Calculated properties

With WC, we obtain for a neutral S interstitial in Sb4S3Te3 [P-1] (30-atom cell, from the pure elements) (remark: doubtful: it includes the strain energy of another functional's geometry) an E_f of 2.19 eV. With PBE, we obtain for a neutral Sc monovacancy (V_Sc) (site 3 of 3) in orthorhombic InN6Sc5 [Cmmm] (24-atom cell, from the pure elements) an E_f of 8.91 eV.